[G0W0@ωB97X-D3(BJ)//ωB97X-D3(BJ)] gaseous MoH(CO)2, name: dicarbonylhydridomolybdenum (remark: not checked against measurements): negative of the energy of occupied level 7 relative to vacuum, counted from the highest, degenerate levels grouped = 15.0 eV, negative of the energy of occupied level 8 relative to vacuum, counted from the highest, degenerate levels grouped = 15.5 eV, negative of the energy of occupied level 9 relative to vacuum, counted from the highest, degenerate levels grouped = 17.8 eV, negative of the energy of occupied level 10 relative to vacuum, counted from the highest, degenerate levels grouped = 18.3 eV, negative of the energy of occupied level 11 relative to vacuum, counted from the highest, degenerate levels grouped = 33.5 eV
[G0W0@ωB97X-D3(BJ)//ωB97X-D3(BJ)] gaseous MoO2Cl2(thf), name: dichlorodioxo(tetrahydrofuran)molybdenum (remark: not checked against measurements): negative of the energy of occupied level 7 relative to vacuum, counted from the highest, degenerate levels grouped = 12.6 eV, negative of the energy of occupied level 8 relative to vacuum, counted from the highest, degenerate levels grouped = 12.7 eV, negative of the energy of occupied level 9 relative to vacuum, counted from the highest, degenerate levels grouped = 13.2 eV, negative of the energy of occupied level 10 relative to vacuum, counted from the highest, degenerate levels grouped = 13.8 eV, negative of the energy of occupied level 11 relative to vacuum, counted from the highest, degenerate levels grouped = 14.1 eV, negative of the energy of occupied level 12 relative to vacuum, counted from the highest, degenerate levels grouped = 14.4 eV